{"compound": "glassy Si:H (42 at.% H, 1.818 g/cm3)", "method": "r²SCAN", "remark": "a learned potential made the glass", "low-frequency dielectric constant": 9.430}
{"compound": "glassy Si31.1Al2.7O66.2", "method": "r²SCAN", "remark": "a learned potential made the glass", "low-frequency dielectric constant": 3.910}
{"compound": "glassy Sn22.2In5.5W4.9O67.4", "method": "r²SCAN", "remark": "a learned potential made the glass", "low-frequency dielectric constant": 16.221}
{"compound": "amorphous Hf58Nb20Y12La10 oxide", "method": "r²SCAN", "remark": "a learned potential made the glass", "low-frequency dielectric constant": 21.217}
{"compound": "amorphous Si53Al47 oxynitride with 22% N", "method": "r²SCAN", "remark": "a learned potential made the glass", "low-frequency dielectric constant": 7.103}
{"compound": "glassy Ti17.4Hf12.5Nb3O67.2", "method": "r²SCAN", "remark": "a learned potential made the glass", "low-frequency dielectric constant": 26.059}
{"compound": "glassy Si25.7La8.8Al3.8O43.7N17.9", "method": "r²SCAN", "remark": "a learned potential made the glass", "low-frequency dielectric constant": 10.620}
{"compound": "glassy germanium-arsenic-tellurium-sulfur (36 at.% Ge, 28 at.% As, 26 at.% Te and 10 at.% S)", "method": "r²SCAN", "remark": "a learned potential made the glass", "low-frequency dielectric constant": 21.126}
{"compound": "glassy Al25.9Si6.6La6.2O61.3", "method": "r²SCAN", "remark": "a learned potential made the glass", "low-frequency dielectric constant": 10.124}
{"compound": "glassy germanium-arsenic-tellurium (44 at.% Ge, 20 at.% As and 36 at.% Te)", "method": "r²SCAN", "remark": "a learned potential made the glass", "low-frequency dielectric constant": 24.190}
{"compound": "glassy Sn24.9Al6.7Ga3.5O65", "method": "r²SCAN", "remark": "a learned potential made the glass", "low-frequency dielectric constant": 14.151}
{"compound": "glassy B12.2Si12.2Na9.9P5.1O60.6", "method": "r²SCAN", "remark": "a learned potential made the glass", "low-frequency dielectric constant": 4.917}